DFT results

With r2SCAN with a full core hole, we obtain for an O atom (of a hydroxyl; neighbours Ga at 1.88 Å (which has 5 O), In at 2.59 Å (6 O); H at 0.968 Å; 0.97 Å from the defect) at interstitial H (charge +1; as a hydroxyl; nearest metals Ga at 2.4 Å, Zn at 2.6 Å, In at 3.0 Å, Ga at 3.1 Å and Zn at 3.3 Å) in amorphous In-Ga-Zn oxide (In:Ga:Zn = 1:3:2) (remark: such values missed their lab check; a learned potential made the glass) an oxygen K-edge absorption threshold shift ΔE relative to the same atom in the absence of the defect of 1.35 eV and an O K-edge XANES centroid shift (same atom, with defect minus without) of 0.67 eV.